| compound | symmetry | case | method | remark | binding-energy shift of the Ga 2p photoemission peak from its position in the defect-free material [eV] |
|---|---|---|---|---|---|
| monoclinic InGaZnO4 (IGZO) | P2/m | (Ga_Zn–Zn_Ga) defect complex, Ga and Zn ordered in rows, charge 0, atom: Ga with 5 O at 1.86 to 2.09 Å, part of the defect | HSE06 ΔSCF on r2SCAN geometries | such values missed their lab check, which had only other elements | 0.14 |